Calculated properties

PBEsol with the coupling to phonons gives ZrIrPtCu [Pmmm] an electronic heat capacity coefficient γel of 2.30 mJ/(mol K²).

PBEsol with the coupling to phonons gives ThRhGe [I41md] an electronic heat capacity coefficient γel of 15.36 mJ/(mol K²).

PBEsol with the coupling to phonons predicts that Hf2TiNbGe2 [P42/mmc] has an electronic heat capacity coefficient γel of 13.56 mJ/(mol K²).

PBEsol with the coupling to phonons predicts that CoBe4Si [F-43m, No. 216] has an electronic heat capacity coefficient γel of 6.04 mJ/(mol K²).

PBEsol with the coupling to phonons gives NaCu2S2 [P-3m1] an electronic heat capacity coefficient γel of 9.34 mJ/(mol K²).

PBEsol with the coupling to phonons gives BaRuP [P4/nmm, No. 129] an electronic heat capacity coefficient γel of 6.06 mJ/(mol K²).